Computed values

* orthorhombic SnGe₃ [Imm2]: PBEsol formation energy from the elements 0.07 eV per atom
* monoclinic Ga₂Al₂SiO₈ [C2/m]: MACE-MPA-0 (machine-learned potential) formation energy from the elements -2.63 eV per atom